Calculated properties

an O vacancy near the interface of orthorhombic HfO2(100) on amorphous Al2O3, 3.9 Å into the amorphous Al2O3 from interface 2, at a site bonded to 3 Al by HSE06 (remark: one site in one model; a metastable level; this method missed its lab check; includes rebonding) -> vertical level for charge +1 → 0 above the VBM of orthorhombic HfO2 5.42 eV, reorganization energy in the final charge state, q = +1 → 0 1.96 eV, vertical level for charge 0 → +1 above the VBM of orthorhombic HfO2 1.63 eV, reorganization energy in the final charge state, q = 0 → +1 1.84 eV, mass-weighted atomic displacement on charge capture or emission, ΔQ (+1/0) 5.6 amu^½ Å